{"formula": "reaction Ru(EtCp)2* + O* → Ru(cyclo[C(CHCH3)CHCHCHCH])(EtCp)* + OH* on Ru(0001) precovered with 7.5 O per nm²", "case": "1.59 nm² cell", "xc": "r2SCAN+rVV10//rev-vdW-DF2", "remark": "the same calculation in rev-vdW-DF2 missed its lab check on clean surfaces' barriers", "activation barrier from reactants adsorbed at infinite separation [eV]": 1.46}
{"formula": "cyclo[CCHCHCH(O)CHCH](ads) + O(ads) → cyclo[CCCHCH(O)CHCH](ads) + OH(ads) on Mo(110)", "xc": "rev-vdW-DF2", "remark": "this method missed its lab check", "activation barrier from reactants adsorbed at infinite separation [eV]": 1.41}